When N(Se) in triclinic ordered GeSe₀.₂₅S₀.₇₅ (space group P-1, no. 2) (atomically ordered alloy) is calculated with r2SCAN+rVV10 with HSE06 band edges (remark: a further charge may be stable; this method missed its lab check), the most positive stable charge state is 0.00 e and the minimum stable charge state is -1 e.